crystal  symmetry  method  enthalpy of formation [eV/atom]
Co2ZrMg  Fm-3m, no. 225  LAK  0.0